AlN (P63mc) with Sc on 2.78% of the Al sites (1.3×10²¹ cm⁻³), periodic array of neutral dopants, at the undoped r2SCAN lattice, no spin-orbit coupling; TASK on r2SCAN geometries (remark: the same calculation in HSE06 missed its lab check); theoretical doping-induced band gap change between the host-like band edges 0.057 eV
cubic SrTiO3 (Pm-3m) with La/(La+Sr) = 12.5% (2.1×10²¹ cm⁻³), neutral dopants in a periodic supercell, undoped r2SCAN lattice parameters, without SOC; HSE06 on r2SCAN geometries (remark: this method missed its lab check; forms that distort the whole host were lower); theoretical doping-induced band gap change between the host-like band edges 0.173 eV
Si-doped diamond (Fd-3m) with [Si] = 2.8×10²¹ cm⁻³ (1.56 at.% on C sites), neutral dopants in a periodic supercell, undoped r2SCAN lattice parameters, without SOC; TASK on r2SCAN geometries (remark: the same calculation in HSE06 missed its lab check; other states lie between the host-like edges); theoretical doping-induced band gap change between the host-like band edges -0.154 eV
P63mc phase of GaN incorporating 1.2×10²¹ Mn atoms per cm³ in place of 2.78% of its Ga atoms, ordered neutral dopants, r2SCAN lattice parameters of the pristine host, site symmetry 3m, spin-orbit coupling neglected; LAK on r2SCAN geometries (remark: not checked against measurements); theoretical doping-induced band gap change between the host-like band edges 0.131 eV
O_P-doped InAlP2 (P-4m2) at 1.56% site fraction, 3.4×10²⁰ O/cm³, non-SOC calculation, ordered alloy host at its undoped r2SCAN lattice constants, periodic neutral impurity array; r2SCAN (remark: not checked against measurements; other states lie between the host-like edges); theoretical doping-induced band gap change between the host-like band edges 0.060 eV
AlAs (F-43m) with 6.25% of the As atoms replaced by Se (1.4×10²¹ cm⁻³), neutral dopants in a periodic supercell, undoped r2SCAN lattice parameters, without SOC; HSE06 on r2SCAN geometries (remark: this method missed its lab check); theoretical doping-induced band gap change between the host-like band edges 0.007 eV
α-Ga2O3 in space group R-3c with Ce on 1.56% of its Ga sites, N(Ce) = 6.5×10²⁰ cm⁻³, neutral dopants in a periodic supercell, undoped r2SCAN lattice parameters, without SOC; TASK on r2SCAN geometries (remark: the same calculation in HSE06 missed its lab check; dopant states pin the Fermi level, so the carrier count is an estimate); theoretical doping-induced band gap change between the host-like band edges 0.077 eV
AlAs (space group F-43m) doped with 3.4×10²⁰ cm⁻³ Sn occupying 1.56% of the Al sublattice, neutral dopants in a periodic supercell, undoped r2SCAN lattice parameters, without SOC; LAK on r2SCAN geometries (remark: the same calculation in HSE06 missed its lab check; its carriers are neither clearly free nor bound); theoretical doping-induced band gap change between the host-like band edges -0.009 eV
GaSb (F-43m) with 6.25% of the Ga atoms replaced by Si (1.1×10²¹ cm⁻³), periodically arranged neutral impurities, cell dimensions from r2SCAN+rVV10 for the undoped crystal, no spin-orbit interaction; r2SCAN (remark: the same calculation in HSE06 missed its lab check); theoretical doping-induced band gap change between the host-like band edges -0.084 eV
InSb (F-43m) with Ge on 3.12% of the Sb sites (4.5×10²⁰ cm⁻³), periodic array of neutral dopants, at the undoped r2SCAN+rVV10 lattice, no spin-orbit coupling; TASK on r2SCAN geometries (remark: the same calculation in HSE06 missed its lab check); theoretical doping-induced band gap change between the host-like band edges -0.032 eV
InGaZnO4 (R3m) with W on 4% of the In sites (4.9×10²⁰ cm⁻³), crystal with Ga and Zn in separate layers, periodic array of neutral dopants, at the undoped r2SCAN lattice, site symmetry 3m, no spin-orbit coupling; r2SCAN (remark: the same calculation in HSE06 missed its lab check; dopant states pin the Fermi level, so the carrier count is an estimate); theoretical doping-induced band gap change between the host-like band edges -0.002 eV
InN (space group P63mc) with 1.39% O occupancy of the N sites (4.5×10²⁰ O atoms per cm³), neutral dopants in a periodic supercell, undoped r2SCAN lattice parameters, without SOC; TASK on r2SCAN geometries (remark: the same calculation in HSE06 missed its lab check); theoretical doping-induced band gap change between the host-like band edges -0.037 eV